| formula | symmetry | case | method | remark | result |
|---|---|---|---|---|---|
| Sr₂Pd₃P₃ (strontium palladium phosphide) | Immm | point defect Y_Sr (next to 6 P and 8 Pd), sublattice concentration 1/8 | DFT (PBEsol) | - | DOS near EF (about ±0.4 eV) 0.344 states/eV per atom |
| AgZn4In | F-43m | - | DFT (PBEsol) | doubtful | DOS near EF (about ±0.4 eV) 0.354 states/eV per atom |
| W₂TaS₅Se | Cm | - | LDA (VWN) | - | DOS near EF (about ±0.4 eV) 0.381 states/eV per atom |
| Ni₄Ga₃Ge (nickel gallium germanide) | R3 | - | r2SCAN+rVV10 | - | DOS near EF (about ±0.4 eV) 0.273 states/eV per atom |
| Ti₂CoCu₂ intermetallic | I4/mmm | - | DFT (PBEsol) | - | DOS near EF (about ±0.4 eV) 0.996 states/eV per atom |
| MnAl | Pm-3m | Pt substituting for Al, 1 in 16 | DFT (PBEsol) | - | DOS near EF (about ±0.4 eV) 1.044 states/eV per atom; spin polarisation near the Fermi level -64.97 %; total spin moment per cell 30.38 Bohr magnetons; highest spin magnetic moment among all atomic sites 1.886 Bohr magnetons |
| La₃Pt₇Ag₂ intermetallic | C2/m | point defect V_La× (20-fold site), periodic cell with 36 atoms | rev-vdW-DF2 | - | DOS near EF (about ±0.4 eV) 0.561 states/eV per atom |
| Ni4AlGe | Pmc21 | neutral Ni vacancy (next to 3 Al, 2 Ge and 8 Ni), 24-atom cell | TM | - | DOS near EF (about ±0.4 eV) 0.540 states/eV per atom |
| Ti₃HfC₂N₂ | R3̄m | - | r2SCAN+SOC | - | DOS near EF (about ±0.4 eV) 0.316 states/eV per atom |
| Sc₂Hf₂N₃ (scandium hafnium nitride) | P1̄ | point defect Cᵢ×, periodic cell with 28 atoms | BLYP | - | DOS near EF (about ±0.4 eV) 0.291 states/eV per atom |
| La₄PdAg₃ intermetallic | Pmm2 | point defect Laᵢ×, periodic cell with 32 atoms | optB88-vdW | - | DOS near EF (about ±0.4 eV) 0.973 states/eV per atom |
| La₃Ga₃Al intermetallic | P1̄ | point defect Al_La× (next to 2 Al, 6 Ga and 4 La), periodic cell with 28 atoms | MS0 | - | DOS near EF (about ±0.4 eV) 0.569 states/eV per atom |
| RuO2 | P42/mnm | Se substituting for O, 1 in 16 | r2SCAN+D3(BJ)-ATM | - | DOS near EF (about ±0.4 eV) 0.585 states/eV per atom |
| TaNb₅C₃ (tantalum niobium carbide) | R3 | point defect V_Nb× (site 3 of 3), periodic cell with 36 atoms | r2SCAN+SOC | - | DOS near EF (about ±0.4 eV) 0.484 states/eV per atom |
| Cu₃AsS₄ | P4̄3m | point defect V_S×, periodic cell with 32 atoms | vdW-DF2 | - | DOS near EF (about ±0.4 eV) 0.344 states/eV per atom |
| MnFe₆Co₇ intermetallic | P2/m | - | DFT (PBEsol) | - | DOS near EF (about ±0.4 eV) 1.048 states/eV per atom; spin polarisation near the Fermi level -37.77 %; highest spin magnetic moment among all atomic sites 2.577 Bohr magnetons |